Calculated properties

compound & space group & system & method & ²⁷Al quadrupolar coupling constant [MHz] & Voronoi spin population of the atom [electrons] \\
\hline
theta-Al2O3 & C2/m & vacancy of Al next to interstitial H, charge 0, spin 1, on the Al site with 4 O at a mean 1.77 Å, about C1 symmetry, nucleus: Al with 6 O at 1.85 to 2.02 Å, 1.9 Å from the atom with the most spin, mean of 2 alike & DD-PBE0 on HSE06 geometries & 3.54 & -0.005 \\
wurtzite aluminum nitride & P6$_3$mc, #186 & nearest-neighbor $\mathrm{H_{i}}$–$\mathrm{Li_{Al}}$ pair, charge 0, spin 1/2, about Cs symmetry, nucleus: Al with 4 N at 1.87 to 1.89 Å, 1.89 Å from the atom with the most spin, mean of 2 alike & PBEsol on HSE06 geometries & 2.99 & 0.000 \\